DFT results

Within r2SCAN, Mg2Ti5 (No. 12) is found to have an average distance from the Mg site to its 12 nearest neighbors of 2.959 Å.
Sn2Mg5 (No. 12) was studied in PBEsol, where its average distance from the Mg site to its 12 nearest neighbors equals 3.167 Å.